## m-ZrO2, complex formed by fluorine on the oxygen site and yttrium on the zirconium site, charge -1, spin 1/2, on the O site with 3 Zr at a mean 2.09 Å, about C1 symmetry, nucleus: Zr with 6 O at 2.09 to 2.30 Å and 1 F at 2.18 Å, with the most spin
r²SCAN on HSE06 geometries results
remark: hardly checked against measurements for such a metal; the orbital term is left out, and may be large; the isotropic part lacks core polarization; in a test radical the isotropic part was over 25% off the all-electron value
Zr-91 spin-dipolar hyperfine constant A_dip (A∥ = A_iso + 2A_dip): -8.66 MHz